compound & symmetry & system & method & result \\
\hline
BaIrSbO6 & P312 & (11-20) surface, 5.3 Å film & HSE06 & computed lowest direct bandgap 2.416 eV; largest single-site spin moment (m_max) 0.000 μB \\
In8Se & I4/mmm & (110) surface, 16.0 Å film & vdW-DF3-opt2 & average DOS within approximately ±0.2 eV of the Fermi level 0.409 states/eV per atom \\